Computed values

formation of [MoO<sub>3</sub>(C<sub>2</sub>H<sub>4</sub>NO<sub>2</sub>)(C<sub>2</sub>H<sub>5</sub>NO<sub>2</sub>)]⁻ and H<sub>2</sub>O from [MoO<sub>3</sub>(C<sub>2</sub>H<sub>4</sub>NO<sub>2</sub>)(H<sub>2</sub>O)]⁻ and C<sub>2</sub>H<sub>5</sub>NO<sub>2</sub> in aqueous media, ligand, in any protonation state: glycinate | LC-ωPBE-D3(BJ)/SMD//B3LYP-D4 with no outer waters (remark: not checked against measurements, and ωB97M-V/SMD's mean absolute error on binding constants is 8.1 log units) | log K at 25 °C: 1.4
dissociation of cyclo[C(CH<sub>3</sub>)(SiI<sub>2</sub>)CHCHCHCH]* into cyclo[C(CH<sub>3</sub>)(SiI)CHCHCHCH]* and I* on the Si-terminated PtSi(011) surface (axes b < a < c) | harmonic transition-state theory on RPBE//rev-vdW-DF2 (remark: the saddle has no imaginary mode on a rigid slab) | decadic logarithm of the forward rate coefficient in s⁻¹ at 200 °C: 9.0 | decadic logarithm of the forward rate coefficient in s⁻¹ at 300 °C: 9.7 | decadic logarithm of the forward rate coefficient in s⁻¹ at 400 °C: 10.1 | 300 °C reverse rate constant per site at unit coverages, log10(k/s⁻¹): 6.3
gas-phase silylation reaction Co(CH<sub>2</sub>CHCH<sub>2</sub>)(CO)<sub>3</sub> + Si<sub>2</sub>H<sub>6</sub> → Co(SiH<sub>3</sub>)(CO)<sub>3</sub> + SiH<sub>3</sub>CH<sub>2</sub>CHCH<sub>2</sub> | ωB97M-V//ωB97X-D3(BJ) (remark: not checked against measurements) | molar reaction enthalpy Δ<sub>r</sub>H at T = 298 K: 30.4 kJ/mol | free enthalpy of reaction Δ<sub>r</sub>G at 100 °C and 1 bar: 13.2 kJ/mol | free enthalpy of reaction Δ<sub>r</sub>G at 200 °C and 1 bar: 9.2 kJ/mol | free enthalpy of reaction Δ<sub>r</sub>G at 300 °C and 1 bar: 5.4 kJ/mol | free enthalpy of reaction Δ<sub>r</sub>G at 400 °C and 1 bar: 1.7 kJ/mol
gaseous MoF(OH)⁻, sextet, anion of: fluoro(hydroxo)molybdenum | ωB97X-D3(BJ) (remark: a ground state's spin is unsure) | ZPE: 0.345 eV
clean Rh(111), surface Rh atom (bonded to 9 Rh, and to Cl of the adsorbate; level with the adsorbate-free surface's top heavy atom; one of 3 alike) beside adsorbed atomic Cl, coverage 1.01 per nm² | r2SCAN ΔSCF on r2SCAN+rVV10 geometries | binding energy of the Rh 3d5/2 photoemission line (zero at the Fermi level, calibrated using one measured line): 306.88 eV | Rh 3d5/2 chemical shift referenced to the substrate's own Rh 3d5/2 line: -0.34 eV | initial-state component of the Rh 3d5/2 binding energy shift with respect to the substrate line: -0.40 eV | final-state contribution to the Rh 3d5/2 core-level shift relative to the substrate peak: 0.06 eV
3C-SiC (F-43m), vacancy of C next to a vacancy of C, 3C polytype, charge +1, spin 1/2, about Cs symmetry | r2SCAN on HSE06 geometries | spin population summed over all C atoms: 0.35 electrons | spin population summed over all Si atoms: 0.65 electrons
Ir (Fm-3m), free-standing 3 nm thick (110) film, 22 atomic layers | RPBE on rescaled r2SCAN geometries (remark: this method missed its lab check on elements' work functions) | Φ: 4.78 eV
gaseous CF3COOH, name: trifluoroacetic acid | ωB97M-V//ωB97X-D3(BJ) | energy change on structural relaxation of the cation after vertical ionization: -0.43 eV
the gas-phase dissociative ionization e⁻ + TiCpMe → TiCp⁺ + CH3 + 2 e⁻ | PBE0-D3(BJ)//ωB97X-D3(BJ) (remark: not checked against measurements) | 0 K thermochemical limit for the reaction: 8.41 eV
monoclinic HfO<sub>2</sub> (P2<sub>1</sub>/c, monoclinic), hafnium-site rhenium (ReHf), net spin 1 μB at charge -4 and 0 μB at charge -5 | DD-r2SCAN (remark: an unsure charge correction; the host also self-traps holes; such values missed their lab check) | E<sub>em</sub> for hole capture at q = -5 (vertical, if radiative): 4.81 eV | vertical hole photoionization energy of the defect in charge state -4: 6.47 eV
180°-twisted PtS<sub>2</sub> bilayer with AbC AcB stacking, sites lettered from the bottom, anions in capitals, doped by two symmetric gates, carriers at 300 K, atoms held fixed | rev-vdW-DF2 with spin-orbit coupling (remark: not checked against measurements) | layer-resolved carrier fraction (layer 1 from the bottom, n<sub>e</sub> = 0.3×10¹³ cm⁻²): 0.39 | layer-resolved carrier fraction (layer 2 from the bottom, n<sub>e</sub> = 0.3×10¹³ cm⁻²): 0.61 | layer-resolved carrier fraction (layer 1 from the bottom, n<sub>e</sub> = 1×10¹³ cm⁻²): 0.40 | layer-resolved carrier fraction (layer 2 from the bottom, n<sub>e</sub> = 1×10¹³ cm⁻²): 0.60 | layer-resolved carrier fraction (layer 1 from the bottom, n<sub>e</sub> = 3×10¹³ cm⁻²): 0.41 | layer-resolved carrier fraction (layer 2 from the bottom, n<sub>e</sub> = 3×10¹³ cm⁻²): 0.59
Si<sub>2</sub>N<sub>2</sub>O (Cmc2<sub>1</sub>, orthorhombic), vacancy-aluminum pair (VN–AlSi), charge +1, spin 1/2, about C1 symmetry, nucleus: Al with 1 O at 1.67 Å and 2 N at 1.78 Å, part of the defect, 3.67 Å from the atom with the most spin | DD-PBE0 on HSE06 geometries (remark: this charge is never the stable one; not fully relaxed; the isotropic part lacks core polarization) | isotropic component of the aluminum-27 hyperfine interaction: -2.17 MHz | ²⁷Al anisotropic hyperfine constant b (A∥ = a + 2b): 0.45 MHz
the gas-phase ion-pair formation e⁻ + Te(SH)2 → Te(SH)⁺ + SH⁻ + e⁻ | CCSD(T)//ωB97X-D3(BJ) (remark: not checked against measurements; a ground state's spin is unsure) | 0 K thermochemical limit for the reaction: 8.40 eV
neutral Sc atom interacting with a neutral Sb atom in vacuum, lowest electronic state found, head-on collision, by centre-of-mass energy | scalar-relativistic PBE0 (remark: not checked against measurements) | r<sub>min</sub>(E = 1 eV): 2.010 Å | r<sub>min</sub>(E = 3 eV): 1.907 Å | r<sub>min</sub>(E = 10 eV): 1.702 Å | r<sub>min</sub>(E = 30 eV): 1.439 Å | r<sub>min</sub>(E = 100 eV): 1.134 Å | r<sub>min</sub>(E = 300 eV): 0.855 Å
H_i in a supercell of m-ZrO<sub>2</sub>(010) between TiN(001) electrode slabs, 9.2 Å from the electrode's outer plane at interface 2, in the monoclinic ZrO2, 9.2×10¹³ per cm² | LAK (remark: one site in one model; the defect moves or rebonds away from this site) | number of electrons donated to the metal gate by the defect, Bader partitioning: -0.41 | Q<sub>Bader</sub>(H): -0.65 e
polar orthorhombic (Pca21) ZrO<sub>2</sub> with Gd on 6.25% of the cation sites and F on 3.12% of the anion sites, stress-free, one quasi-random Zr30Gd2O62F2 cell, single domain, axis 1 the long one and 3 along the polarization as counted from fluorite | LDA (remark: not checked against measurements) | piezoelectric coefficient e<sub>33</sub>: -1.67 C/m² | piezoelectric coefficient e<sub>31</sub>: -1.10 C/m² | piezoelectric coefficient e<sub>32</sub>: -1.56 C/m² | piezoelectric coefficient e<sub>15</sub>: -0.15 C/m² | piezoelectric coefficient e<sub>24</sub>: 0.81 C/m²
electron-induced loss of a singly charged fluorine cation from gas-phase CF<sub>2</sub>ICF<sub>2</sub>I leaving neutral CF<sub>2</sub>ICFI and 2 free electrons, parent molecule: tetrafluoro-1,2-diiodoethane | B2GP-PLYP-D3(BJ)//ωB97X-D3(BJ) (remark: this method's mean absolute error is over its lab check's limit) | 0 K thermochemical limit for the reaction: 22.06 eV
Si(100)-(2×1), with one H on each dimer atom versus amorphous SiO2 with 4.1 OH per nm², initial uptake of tricarbonyl(trimethylenemethane)ruthenium after the inhibitor acetic acid (100 Pa; a layer with a one-molecule gap in each cell wherever it stays), precursor at 10 Pa | transition-state theory on HSE06-D3(BJ)//r2SCAN+rVV10 (no better than guessing on published processes) (remark: r2SCAN+rVV10 missed its lab check on sticking probabilities; first steps on ideal surfaces, not a film's selectivity; one patch of a glass that a learned potential made; the reference surface relaxed to a lower form; the slab has a lower form; this approach missed its lab check on selectivity; uptake on H-terminated Si is rough) | log10 uptake selectivity (rate on H-terminated Si over rate on SiO<sub>2</sub>) at 150 °C: -1.5
one Ag dopant at a first-layer Cu lattice site of the Cu(110) slab | rev-vdW-DF2 (remark: this method missed its lab check on pure metals) | substitutional energy of Ag at the Cu site (μ_Ag and μ_Cu from the pure solids): -0.17 eV | seg. energy (ref. like site at depth 3.7 Å, negative favors this site): -0.58 eV
gaseous MoI5, name: molybdenum pentaiodide | ωB97M-V//ωB97X-D3(BJ) | I 5p component of the MO emptied upon vertical ionization: 100 % | √⟨r²⟩ of the orbital emptied upon vertical ionization: 2.9 Å
[1-10] symmetric tilt grain boundary Σ9(114) in fcc silver | LAK + Landauer transport (remark: the same calculation in r2SCAN missed its lab check; a lower structure may exist; may depend on the cell's size) | AR: 0.102 fΩ m² | average electron reflection coefficient: 8.18 % | Landauer G/A: 0.7993 ×10¹⁵ S/m²
hydroxylated m-ZrO<sub>2</sub>(-111), bridging OH coverage 4.5 nm⁻², tetrakis(ethylmethylamido)hafnium adsorbed, 1.33 nm² cell | transition-state theory on optB88-vdW//r2SCAN+rVV10 (remark: not checked against measurements; includes a rearrangement of the surface) | activation energy of non-dissociative desorption at 250 °C (Arrhenius): 2.03 eV | lg(k<sub>des</sub>/s⁻¹), molecular desorption, T = 150 °C: 0.6 | lg(k<sub>des</sub>/s⁻¹), molecular desorption, T = 250 °C: 5.3 | lg(k<sub>des</sub>/s⁻¹), molecular desorption, T = 350 °C: 8.4 | lg(k<sub>des</sub>/s⁻¹), molecular desorption, T = 450 °C: 10.6
amorphous Si3N4 with 4.3 NH2 and 4.3 NH per nm², RuO4 adsorbed on a full inhibitor layer of trichloro(propyl)silane (bound by Si(nPr)Cl3 + H* → SiC3H7Cl2* + HCl; 2.6 per nm²), less one molecule per cell,, 1.16 nm² cell, gas at 10 Pa | transition-state theory on rev-vdW-DF2//r2SCAN+rVV10 (remark: not checked against measurements; one patch of a glass that a learned potential made; the slab has a lower form; with estimated vibrations) | log10 of the equilibrium site occupancy (fraction of sites) by the intact molecule at 250 °C, neglecting reactions: -8.3
amorphous Ir80B20, melt-quenched, atoms at rest | LDA + Kubo-Greenwood on PBEsol geometries (remark: the same calculation in r2SCAN missed its lab check on glasses; a learned potential made the glass) | residual electrical resistivity ρ<sub>res</sub>: 104 μΩ-cm